When IrNi4Ag3 in P3m1 is calculated with GGA-PBEsol, the calculated band gap is 0.00 eV.

When ordered In0.875Ga0.125Te0.375Se0.625 in P3m1, no. 156 (+3% biaxial (0001) strain at constant perpendicular cell length) is calculated with HSE06+D3, the calculated smallest direct gap is 0.392 eV, the energy relative to the unstrained cell is 13.30 meV/atom and the mean in-plane stress, positive in tension is 2.118 GPa.

When B2SbAs in Cm, no. 8 (+3% uniaxial strain parallel to [100]) is calculated with GW (G₀W₀@r2SCAN), the calculated smallest direct gap is 1.157 eV.

When Sn4SO7 in R3, no. 146 is calculated with HSE06 hybrid DFT, the calculated smallest direct gap is 1.819 eV.

We ran PET-OMat-S (machine-learned potential) on AlGa4CuTe8 in P-42m, no. 111 (-1.5% uniaxial strain parallel to [001]) and found that its volume is 31.1 Å³ per atom.

When Bi3ScSb2Te9 in P3m1, no. 156 (+0.5% uniaxial strain parallel to [11-20]) is calculated with rev-vdW-DF2, the volume is 33.3 Å³ per atom.

We ran SevenNet-l3i5 (machine-learned potential) on Ir6CrTa in P4/mmm, no. 123 and found that its energy of formation is -0.45 eV per atom.

When In2AlBN4 in Pm is calculated with r2SCAN meta-GGA, the mean distance from the In site to its 4 nearest neighbours is 2.140 Å.

When GaCuDy2 in P4/mmm, no. 123 is calculated with LDA+U (remark: not the ground state), the net moment is 2.60 μB per atom.

When TaLaN2O in Fmmm, no. 69 (-1.5% isotropic strain within the (001) plane) is calculated with GGA-PBEsol, the hole mass (harmonic mean over directions) is 0.294 m_e, the energy relative to the unstrained cell is 8.322 meV/atom and the mean in-plane stress, positive in tension is -6.845 GPa.

When CsRbK2Sr4Bi4 in I4mm is calculated with WC, the onset of strong absorption (10 per μm) is 1.722 eV, the reflectance at 589 nm is 36.14 %, the refractive index at 589 nm is 3.728, the extinction coefficient at 589 nm is 0.997, the refractive index at 193 nm is 0.722 and the extinction coefficient at 193 nm is 1.046.

When ordered Ba1.5Sr0.5MnO3 in C2, no. 5 (at the lattice parameters of Ba3SrCu2O6) is calculated with r2SCAN meta-GGA, the density of states within about 0.4 eV of the Fermi level is 0.110 states/eV per atom, the spin polarisation near the Fermi level is -5.12 % and the largest spin moment on one atom is 3.557 μB.

We ran r2SCAN meta-GGA on SnMgF6 in P4/mmm, no. 123 (P4/mmm atomic arrangement with 67% mixed pairs) and found that its volume is 15.5 Å³ per atom.

When InGaSSe in R3m is calculated with r2SCAN0, the calculated smallest direct gap is 2.459 eV.

We ran r2SCAN+rVV10 on HgMnF6 in C2/m and found that its energy of formation is -2.28 eV per atom.

We ran HSE06 hybrid DFT on SnCdBr6 in P-3, no. 147 (remark: doubtful: it includes the strain energy of another functional's geometry) and found that its energy relative to the R-3 order is -11.49 meV/atom.

When Cd6SSe2Te3 in Pm is calculated with HSE06@PBE, the calculated smallest direct gap is 1.176 eV.

We ran r2SCAN meta-GGA on Al5FeMn4 in P4/mmm, no. 123 (remark: doubtful: it relaxed to a cell whose proportions differ from the given one's by over 8%) and found that its volume is 13.2 Å³ per atom.

When Ni2VSi in P21/m, no. 11 (10 GPa) is calculated with r2SCAN meta-GGA, the reflectance at 589 nm is 57.31 %, the refractive index at 589 nm is 3.615, the extinction coefficient at 589 nm is 3.546, the refractive index at 193 nm is 1.817 and the extinction coefficient at 193 nm is 1.993.

When Cr2ScGe2 in I4/mmm, no. 139 (-1.5% isotropic strain within the (001) plane) is calculated with r2SCAN meta-GGA, the lattice constant a is 3.850 Å, the lattice constant c is 11.12 Å, the density is 5.930 g/cm³, the mean distance to the nearest neighbour is 2.547 Å, the shortest distance from Sc to its first shell of neighbours is 2.973 Å and the longest distance from Sc to its first shell of neighbours is 3.381 Å.

We ran PET-OMat-S (machine-learned potential) on HfZnO3 in R-3, no. 148 and found that its bulk modulus is 153 GPa.

When Al6CrHf in P4/mmm, no. 123 is calculated with GGA-PBEsol, the lowest optical phonon at the zone centre (negative if imaginary) is 132.8 cm⁻¹.

When PdCuMg4Ge2 in P-6m2, no. 187 (-1% uniaxial strain parallel to [1-100]) is calculated with WC, the density of states within about 0.2 eV of the Fermi level is 0.344 states/eV per atom.

We ran r2SCAN meta-GGA on RhAuGeS4 in Imma, no. 74 (-2.25% isotropic strain within the (100) plane) and found that its volume is 18.1 Å³ per atom.